Calculated properties

crystal  symmetry  case  observed  theory  remark  calculated minimum direct band gap [eV]
tetragonal AgInS2  -  -  band gap = 1.9 eV (chalcopyrite)  r²SCAN+D4  -  0.83
orthorhombic BiErO9W2  No. 62  r2SCAN-optimized structure  -  B3LYP  4f levels left out  4.73
monoclinic H3O4P  No. 14  -  -  HSEsol  -  7.94
Cd4As2Br3  Pa-3  on the r2SCAN+rVV10 structure  -  G0W0 from r²SCAN, plus r²SCAN's shift by spin-orbit coupling  -  2.12
monoclinic Se3Zr  No. 11  -  -  r²SCANh  -  1.53
orthorhombic Sb2Se3  -  cell and ions relaxed in r2SCAN+rVV10  smallest direct gap = 1.17 eV (orthorhombic, 298 K)  r²SCAN0  -  2.13
monoclinic Li2O6TeW  No. 14  -  -  RPBE  -  3.65
orthorhombic CdCs2Se8Sn3  No. 19  -  band gap = 2.16 eV (orthorhombic)  GGA-PBE  -  1.33